According to PBEsol, rhombohedral Li2BC (space group R3m) has a modulus of elasticity in shear of 54 GPa and an E of 133 GPa.

At the r²SCAN+rVV10 level, GaAlBi2 (space group I-42d) shows a modulus of elasticity in shear of 25 GPa and an E of 64 GPa.

According to r2SCAN, hexagonal IrRe (space group P-6m2) has a modulus of elasticity in shear of 222 GPa and an E of 561 GPa.

At the r²SCAN+rVV10 level, monoclinic NaGeTe2 (space group P2/c) shows a modulus of elasticity in shear of 12 GPa and an E of 31 GPa.

According to r²SCAN+U, cubic AuCu3O2 (space group I4132) has a modulus of elasticity in shear of 5 GPa and an E of 15 GPa.

At the r²SCAN+rVV10 level, rhombohedral LiAsSe2 (space group R-3m) shows a modulus of elasticity in shear of 34 GPa and an E of 83 GPa.

According to r²SCAN+rVV10, trigonal HgSb2 (space group P-3m1) has a modulus of elasticity in shear of 17 GPa and an E of 43 GPa.

At the r²SCAN+rVV10 level, triclinic Tl2SiTe3 (space group P-1) shows a modulus of elasticity in shear of 6 GPa and an E of 15 GPa.